Simulation summary

compound; symmetry; method; result
tetragonal Tl6SI4; P4/mnc, #128; r2SCAN+rVV10; "electron density of states mass 0.34 m_e; effective density of conduction states at 300 K 4.9e+18 per cm³; distance to the next conduction band 0.22 eV; hole mass 0.40 m_e; hole density of states mass 0.44 m_e; effective density of valence states at 300 K 7.2e+18 per cm³"
hexagonal Y6CuTe2; P-62m, #189; r2SCAN+rVV10; "electrons per atom (filled shells, Te 5p) 4.4; band centre from the Fermi level (filled shells, Te 5p) -4.40 eV"